Formula, Space group, System, Method, Remark, Result
AlCo5NbTi, P4/mmm, "neutral Nb on the Ti site, 32 atoms/cell", DFT-r2SCAN, -, density of states within about 0.4 eV of the Fermi level 0.493 states/eV per atom; spin polarisation near the Fermi level -3.44 %; net spin moment of the cell 3.995 μB; largest spin moment on one atom 1.250 μB
Pt2Ge, P31m, -, N12, -, density of states within about 0.4 eV of the Fermi level 0.248 states/eV per atom
ScNi2, Fd-3m, "Zn substituting for Ni, 25% Zn", HSE03, -, density of states within about 0.4 eV of the Fermi level 0.502 states/eV per atom
A15 PtV3, -, "Ga incorporated on the Pt sublattice, site fraction 1/8", rev-vdW-DF2, -, density of states within about 0.4 eV of the Fermi level 1.146 states/eV per atom
Ta3Ru, Pm-3n, "Zr substituting for Ta, 1 in 24", DFT-r2SCAN, -, density of states within about 0.4 eV of the Fermi level 0.609 states/eV per atom
AuPtSc, I4mm, -, MS-PBEl, -, density of states within about 0.4 eV of the Fermi level 0.468 states/eV per atom
Sc2Pt4ZnSi3, P-4m2, "neutral Pt interstitial, 30-atom cell", DFT-r2SCAN, -, density of states within about 0.4 eV of the Fermi level 0.528 states/eV per atom
CuPd14Pt, Amm2, "neutral Pt on the Pd site (site 1 of 7), 48 atoms/cell", DFT-PBEsol, -, density of states within about 0.4 eV of the Fermi level 1.616 states/eV per atom
Al2Pt7Ca3, C2/m, -, AM05, -, density of states within about 0.4 eV of the Fermi level 0.434 states/eV per atom
Ag3MgCa4, P4/mmm, "neutral Ag vacancy defect (site 3 of 3), 32 atoms/cell", r²SCAN+SOC, -, density of states within about 0.4 eV of the Fermi level 0.703 states/eV per atom
CeAl2Ge2, P-3m1, -, PBEsol+SOC, -, "density of states within about 0.4 eV of the Fermi level 1.629 states/eV per atom; largest spin moment on one atom 0.652 μB; largest orbital moment on one atom, in size 0.492 μB"
Ta2LaBa3O9, P-3m1, "Sb incorporated on the Ta sublattice, site fraction 1/6", HSE12s, "doubtful: the average over energy may be far from the value at the Fermi level itself, and can even change the other way", density of states within about 0.4 eV of the Fermi level 0.136 states/eV per atom